Simulation summary

Q: What does r²SCAN give for chalcopyrite CuGaSe2 (I-42d)?
A: The theoretical Kane energy at the minimum direct band gap is 2.17 eV.

Task: estimate the HSE06+D3 result for orthorhombic PbBr2.
Answer: net spin moment 0.0 μB per atom

Q: What does HSE06 give for AgSiP (R3m)?
A: The theoretical minimum vertical gap between the valence and conduction bands is 1.73 eV and the mass density is 4.43 g cm⁻³.

Q: What does an independent-particle absorption spectrum (PBEsol, shifted to HSE06's gap) give for YAgMgS3 (P3m1) (gap: HSE06, wavelength: 589, thickness: 500)?
A: The theoretical absorption onset offset E_onset − Eg is 0.50 eV, the real refractive index (589 nm) is 2.56 and the birefringence at 589 nm is 0.018.